First-principles data

GdMoO4 in #141 was studied in PBEsol+U, where its density of states within about 0.4 eV of the Fermi energy equals 0.512 states/eV per atom, its spin polarization around the Fermi energy equals 61.17 % and its maximum atom-resolved spin moment equals 6.885 μ_B. Within r2SCAN, CdHfSiO5 in #15 is found to have an E_f of -2.9 eV atom⁻¹. PbSe in P63mc was studied in BEEF-vdW (remark: doubtful: it relaxed to a cell whose proportions differ from the given one's by over 8%), where its Voigt–Reuss–Hill shear modulus equals 6.65 GPa, its Hill Young's modulus E_H equals 16.93 GPa, its stiffness matrix element C11 equals 39.36 GPa, its stiffness matrix element C12 equals 14.18 GPa and its stiffness matrix element C13 equals 6.21 GPa. As measured, PbSe (rock salt, Fm-3m) has a shear modulus of 25.3 GPa (ultrasonic sound velocity) and a Young's modulus of 65.2 GPa (ultrasonic sound velocity). Within PBE+U, Ba2LaCo3O7 in #1 is found to have an atomic volume of 14 Å^3/atom.